DFT results

CdSn₃Se₄ (cadmium tin selenide) [R3̄m], R3m ordering, 25% unlike pairs by SOGGA (remark: doubtful: it includes the strain energy of another functional's geometry) => total energy with respect to the R3̄m-ordered phase 0.229 meV per atom